Calculated properties

Q: What does r2SCAN meta-GGA give for tetragonal Ca2MnIr4P3 (space group #115)?
A: The formation energy per atom is -0.88 eV atom⁻¹.

Q: What does r2SCAN meta-GGA give for LaYAg2As4 (space group P4mm)?
A: The formation energy per atom is -0.89 eV atom⁻¹.

Task: estimate the r2SCAN meta-GGA result for monoclinic Ba3AgZn (space group #12).
Answer: formation energy per atom -0.15 eV atom⁻¹

Task: estimate the r2SCAN meta-GGA result for Sr6AgAu2N (space group P21/c).
Answer: formation energy per atom -0.54 eV atom⁻¹

Task: estimate the r2SCAN meta-GGA result for rhombohedral ScV6Sn4 (space group #166).
Answer: formation energy per atom -0.23 eV atom⁻¹

Task: estimate the r2SCAN meta-GGA result for tetragonal Hf3Co2Rh (space group #123).
Answer: formation energy per atom -0.57 eV atom⁻¹

Q: What does r2SCAN meta-GGA give for orthorhombic CaAsO3 (space group #63)?
A: The formation energy per atom is -2.19 eV atom⁻¹.

Task: estimate the r2SCAN+rVV10 result for RbPbVS4 (space group P21/m).
Answer: formation energy per atom -1.05 eV atom⁻¹

Q: What does r2SCAN meta-GGA give for tetragonal VWMo (space group #107)?
A: The formation energy per atom is -0.12 eV atom⁻¹.

Q: What does r2SCAN+rVV10 give for orthorhombic NH4Al(CO3)(OH)2 (space group #62)?
A: The formation energy per atom is -1.43 eV atom⁻¹.

Q: What does r2SCAN meta-GGA give for tetragonal Ag2SiAs2 (space group #122)?
A: The formation energy per atom is -0.01 eV atom⁻¹.

Q: What does r2SCAN meta-GGA give for CsAuSiH6 (space group P1)?
A: The formation energy per atom is -0.12 eV atom⁻¹.

Q: What does r2SCAN meta-GGA give for hexagonal BaPd3Cu2 (space group #191)?
A: The formation energy per atom is -0.38 eV atom⁻¹.

Task: estimate the r2SCAN meta-GGA result for orthorhombic Co2Ni (space group #63).
Answer: formation energy per atom -0.01 eV atom⁻¹

Q: What does r2SCAN meta-GGA give for Ag3(AsO4)2 (space group P21/c)?
A: The formation energy per atom is -0.77 eV atom⁻¹.

Task: estimate the r2SCAN+rVV10 result for tetragonal Rb2Cd2BiAs (space group #99).
Answer: formation energy per atom -0.46 eV atom⁻¹